First-principles data

In3GaBNP4 in Cm; HISS; calculated E_g 1.03 eV
WV3C4 in P-6m2, on the lattice of WMo3C4; AM05; calculated E_g 0.00 eV
cesium sodium lithium selenide Cs₂NaLiSe₂ in P4̄m2; GW (G₀W₀@r2SCAN); calculated E_g 4.14 eV
RbKAu2SeS in Amm2, +1% biaxial strain in the (001) plane, other dimensions held; TPSSh; calculated E_g 2.67 eV
Bi₃SbSe₂Te₄ in R3m, uniaxial strain ε = -1.5% along [11̄00]; DFT-LDA; calculated E_g 0.44 eV
Al₃Se₂S₂ in C2/m; SG4; calculated E_g 0.00 eV
Mg3Zn4S5Se2 in R3m, +3.6% shear strain between [0001] and [11-20]; sX-LDA; calculated E_g 2.56 eV
ZnHgTi2O6 in R3, +2.4% uniaxial strain along [0001], other dimensions held; HSE; calculated E_g 3.84 eV
intermetallic Mg₂CdSc₆In₃ in C2/m; HISS; calculated E_g 0.00 eV
orthorhombic SrZrO₃ in Pnma, (001) in-plane biaxial strain of +2%, no out-of-plane cell relaxation; GW (G₀W₀@r2SCAN); calculated E_g 5.31 eV
LaPt2Au in P4/mmm; r²SCAN; calculated E_g 0.00 eV
gallium aluminum antimonide GaAl₄Sb₅ in I4̄m2; r2SCAN0; calculated E_g 2.21 eV; vs experimental value: Al0.8Ga0.2Sb (alloy, F-43m): band gap = 1.49 eV (300 K, cast ingot, p-type 8.6e17 to 2.8e18 cm-3, optical)